{"compound": "Cs6OTe2", "space_group": "P-3m1", "method": "r2SCANh", "calculated E_gap [eV]": 2.7}
{"compound": "AlB2-type hafnium diboride", "system": "+2.25% biaxial strain in the (10-10) plane", "measured": "unstrained HfB2 (P6/mmm): band gap 0 eV (a metal, no gap)", "method": "r2SCAN meta-GGA", "calculated E_gap [eV]": 0.0}
{"compound": "In3AlSb4", "space_group": "R3m", "method": "r2SCAN meta-GGA", "calculated E_gap [eV]": 0.4}
{"compound": "tetragonal YSc₂Pd₃", "space_group": "P4/mmm", "method": "HSE06 hybrid DFT", "calculated E_gap [eV]": 0.0}
{"compound": "tetragonal CoNiAg", "space_group": "I4mm", "method": "PBEsol+DMFT", "calculated E_gap [eV]": 0.0}
{"compound": "tetragonal MgBe₂ZnSe₄", "space_group": "P4̄2m", "method": "HSE06 hybrid DFT", "calculated E_gap [eV]": 3.5}
{"compound": "MgPo", "space_group": "F-43m", "method": "DD-RSH-CAM", "calculated E_gap [eV]": 2.1}
{"compound": "orthorhombic MgCdZn₂S₄", "space_group": "Amm2", "method": "DFT (PBEsol)", "calculated E_gap [eV]": 1.8}
{"compound": "rhombohedral Ca₃Sb₂S₄Te₂", "space_group": "R3̄m", "system": "+1.5% biaxial strain in the (0001) plane", "method": "HSE06+D3(BJ)", "calculated E_gap [eV]": 1.2}
{"compound": "trigonal SrGeSeO₆", "space_group": "P312", "system": "on the lattice of SrGeTeO6", "method": "HSE06 hybrid DFT", "calculated E_gap [eV]": 4.0}
{"compound": "ScBiO3", "space_group": "Cc", "system": "+3% biaxial strain in the (100) plane, other dimensions held", "method": "HSE06 hybrid DFT", "calculated E_gap [eV]": 4.0}
{"compound": "tetragonal K₂MnCl₄Br₂", "space_group": "I4/mmm", "system": "+1.2% biaxial strain in the (001) plane", "method": "HSE06 hybrid DFT", "calculated E_gap [eV]": 1.3}
{"compound": "orthorhombic Co₄HfTiSi₄", "space_group": "Cmmm", "method": "DFT (PBEsol)", "calculated E_gap [eV]": 0.0}
{"compound": "tetragonal KHBr₂", "space_group": "I4/mcm", "method": "HISS", "calculated E_gap [eV]": 6.1}
{"compound": "monoclinic Cd₂MgBeS₂Se₂", "space_group": "Pm", "method": "WC", "calculated E_gap [eV]": 1.6}
{"compound": "cubic gallium(III) nitride", "system": "+3% biaxial strain in the (110) plane, other dimensions held", "measured": "unstrained GaN (cubic, F-43m): band gap 3.3 eV", "method": "HSE06 hybrid DFT", "calculated E_gap [eV]": 2.4}